r²SCAN gives near-interfacial oxygen vacancy in the HfO2/Ge(001) system (2.3 Å into the amorphous HfO2 from interface 2, the lower (001) face of Ge against HfO2, at a site bonded to 3 Hf, Fermi level at the VBM of Ge, against O2 molecules) (remark: one site in one model; a lower structure may be missing; not checked against measurements) a formation energy of the +2 charge state of 2.22 eV.

r²SCAN+rVV10 predicts that 2D TaOClI (NbOI2 prototype), Cl top / I bottom (polar input structure, geometry optimized) (remark: not checked against measurements; it has no polar well) has a distance from 6-fold coordinated tantalum to the nearest oxygen atom of 1.92 Å, a max. Ta-O distance (Ta CN = 6) of 1.93 Å, a distance from 6-fold coordinated tantalum to the nearest chlorine atom of 2.46 Å, a max. Ta-Cl distance (Ta CN = 6) of 2.58 Å, a distance from 6-fold coordinated tantalum to the nearest iodine atom of 2.75 Å and a max. Ta-I distance (Ta CN = 6) of 2.84 Å.

LC-ωPBE-D3(BJ)/SMD//B3LYP-D4 gives the aqueous cleavage of the B-O bond of B(OH)2-OSi(OH)3 (a cluster model of borosilicate glass) by HF2⁻ (4 further explicit waters, etchant at 1 mol/L, associative path) (remark: this method missed its lab check) a ΔGRC relative to isolated reactants (T = 25 °C) of 6.4 kJ mol⁻¹, a Gibbs free energy difference ΔG at 25 °C of transition state 1 (B-F formation accompanied by H transfer) with respect to the sum of the isolated reactants of 40.9 kJ mol⁻¹, a G(adduct intermediate) − G(separated reactants) at 25 °C of 3.3 kJ mol⁻¹, a free-energy change from the separated reactants to the second transition state (B–O bond scission accompanied by hydrogen transfer) at 25 °C of 38.3 kJ mol⁻¹ and a relative free energy of the product complex (PC) at 25 °C, with the sum of the isolated reactants set to zero of 18.9 kJ mol⁻¹.

rev-vdW-DF2//r²SCAN+rVV10 gives the reaction H* + H* → H2(g) (recombinative desorption) at two top atoms that face each other across a trough (In-H and P-H) on otherwise unpassivated InP(110) surface (1.47 nm² surface cell) (remark: not checked against measurements) a reaction energy including product desorption of -0.14 eV, a ΔE_rxn (adsorbed products, before desorption) of -0.21 eV and an energy required to desorb the gaseous product of 0.07 eV.

r²SCAN+rVV10//rev-vdW-DF2 gives the reaction Rh(MeCp)(chd)* + O* → Rh(cyclo[C(CH2)CHCHCHCH])(chd)* + OH* on Rh(211) precovered with 7.9 O per nm² (1.78 nm² cell, chd: 1,3-cyclohexadiene) (remark: the same calculation in rev-vdW-DF2 missed its lab check on clean surfaces' barriers; the layer rearranges into a higher form than its reference, and a lower one may exist; an adsorbate's ring lies on the surface, and has nearly left its metal; the slab's lower magnetic state isn't used) a reaction barrier referenced to the separately adsorbed reactants of 0.79 eV.

HSE06 on r²SCAN geometries gives an O atom (bonded to 1 Ga and 3 Zn; 3.60 Å from the defect) at interstitial H (charge -1; as a hydroxyl; nearest metals Zn at 2.4 Å, Zn at 2.5 Å, Zn at 2.5 Å, Ga at 2.5 Å and Zn at 2.9 Å) in amorphous oxide with a metal composition of In:Ga:Zn = 1:1:2 (remark: such values missed their lab check; a learned potential made the glass; it may ionize in a larger cell; metals trap two of the electrons, and in HSE06 such forms are almost never as stable as charge +1) a ¹⁷O quadrupolar coupling constant C_Q of -2.87 MHz.

LC-ωPBE-D3(BJ)/SMD//B3LYP-D4 predicts that the Si(NH2)3-NH2 + H3PO4 reaction in water (Si–N bond breaking, silicon nitride cluster model) (cluster-continuum, 1 added explicit waters, etchant at 1 M, addition–elimination via an adduct) (remark: this method missed its lab check) has a ΔGRC relative to isolated reactants (T = 25 °C) of -33.2 kJ mol⁻¹, a Gibbs free energy difference ΔG at 25 °C of transition state 1 (Si-O formation accompanied by H transfer) with respect to the sum of the isolated reactants of -10.2 kJ mol⁻¹, a G(adduct intermediate) − G(separated reactants) at 25 °C of -100.2 kJ mol⁻¹, a ΔG_TS2 relative to the free reactants (Si-N breaking, T = 25 °C) of -54.6 kJ mol⁻¹ and a relative free energy of the product complex (PC) at 25 °C, with the sum of the isolated reactants set to zero of -138.8 kJ mol⁻¹.

rev-vdW-DF2 with HSE06 band edges predicts that a Sn-on-Pb substitution in B1 lead selenide (chemical potentials referenced to the elemental phases) (remark: not checked against measurements) has an energy of defect formation with the Fermi level at the gap centre of 0.19 eV and an energetically most favorable charge state, Fermi level halfway between VBM and CBM of 0.00 e.

LDA + Landauer transport gives a symmetric Σ5 [001] tilt grain boundary on the (210) plane of CsCl-type RuAl containing Mn in place of Ru (solute coverage 0.84 atoms/nm²) (remark: the same calculation in r2SCAN missed its lab check on pure metals' clean boundaries; what a magnetic solute adds depends strongly on the functional; may not be converged) a ΔγGB (specific resistance change from the clean GB) of 0.15 fΩ m², a resistance-area product of 1.83 fΩ m², a mean electron reflectivity of 71.0 % and a Landauer–Büttiker conductance per unit area of 0.3874 ×10¹⁵ S/m².

r²SCAN ΔSCF on HSE06 geometries predicts that a Si atom (bonded to 4 O at 1.60 to 1.64 Å; 5.9 Å into the amorphous SiO2 from the interface) in a stack of amorphous SiO2 layer on rutile SnO2(101) (remark: atoms' shifts narrowly missed their lab check; one small model of the interface; the frozen core made Si's shifts 12% too large in test molecules) has a Si 2p binding energy shift relative to the average inside the amorphous SiO2 of 0.01 eV.

r²SCAN gives Si on Al's site next to a vacancy of As in zinc-blende AlAs (F-43m) (in its lowest form at each charge) (remark: not checked against measurements) an E(-/0) - E_VBM of 1.33 eV, a shift per unit pressure of the (0/-1) defect level measured from the valence band edge, ET − EV of -28 meV/GPa and a linear pressure coefficient of E_CBM − ε(0/-1) of 9 meV/GPa.

HSE06 (partly with r²SCAN force constants) + T-matrix and Boltzmann transport predicts that Bi on Si's site in β-Si3N4 (P63/m) (charge -1, Bi relaxed off the site, like an interstitial beside a vacancy, no free-carrier scattering, 1e20 defects/cm³) (remark: the same calculation in r2SCAN missed its lab check on dopants that give free carriers; this method makes the pure crystal's conductivity far too high) has an avg. phonon-defect scattering rate (ΔM only, f = 2 THz) of 9.6 ns⁻¹, an avg. phonon-defect scattering rate (ΔM only, f = 3 THz) of 150 ns⁻¹, an avg. phonon-defect scattering rate (ΔM only, f = 4 THz) of 500 ns⁻¹, an avg. phonon-defect scattering rate (ΔM only, f = 6 THz) of 130 ns⁻¹, an avg. phonon-defect scattering rate (ΔM only, f = 8 THz) of 82 ns⁻¹ and an avg. phonon-defect scattering rate (ΔM only, f = 12 THz) of 72 ns⁻¹.

RPBE ΔSCF on r²SCAN+rVV10 geometries gives a C atom (in a molecule with no bond to the surface; bonded to H and 2 C; one of 4 alike) of intact adsorbed benzotriazole on ruthenium (0001) bearing a complete H adlayer in the fcc positions (surface concentration Γ = 0.99 nm⁻²) (remark: its lab check passed, but had no case like this; a charge-transfer final state, so the main line may lie higher) a binding energy of the C 1s photoemission line (zero at the Fermi level, calibrated using one measured line) of 284.16 eV.

DD-PBE0 on HSE06 geometries gives a N-on-O substitution next to a Na-on-Mg substitution in magnesium oxide (charge -1, spin 1/2, about C4v symmetry, nucleus: N with 5 Mg at 2.10 to 2.12 Å and 1 Na at 2.21 Å, part of the defect and with the most spin) a ¹⁴N isotropic hyperfine coupling constant of 15.3 MHz, a dipolar hyperfine coupling T of ¹⁴N (A∥ = A_iso + 2T) of 37.7 MHz, a ¹⁴N nuclear quadrupole coupling constant of 6.81 MHz and a spin-up minus spin-down electron count in the atom's Voronoi cell of 0.828 electrons.

ωB97M-V/SMD//B3LYP-D4 gives the aqueous cleavage of the Si-O bond of SiF3-OAl(OH)2(H2O) (a cluster model of a silicate of Al) by OH⁻ (3 further explicit waters, etchant at 1 mol/L, associative path) (remark: this method missed its lab check; includes the metal's uptake of water; the metal may hold too few waters; forms with a further bridge, which can be much lower, were left out) an electronic energy of INT3 (adduct) relative to the separated reactants of -160.3 kJ mol⁻¹ and a ΔEel(separated reactants → product complex) of -149.2 kJ mol⁻¹.

RPBE on r²SCAN geometries predicts that Na diffusing by the vacancy mechanism in molybdenum mononitride (Pnma, #62) (replacing molybdenum, paired with a molybdenum vacancy, axes b < c < a, rich limits from the pure elements or spontaneous vacancy formation, competing compounds not considered) (remark: the same calculation in r2SCAN missed its lab check; the perfect host can distort, which makes this less sure; a structure wasn't relaxed in its final electronic state; diffusion in real samples may be far faster) has a Mo-rich activation energy for diffusion via equilibrium vacancies of 2.96 eV and a N-rich activation energy for diffusion via equilibrium vacancies of 2.52 eV.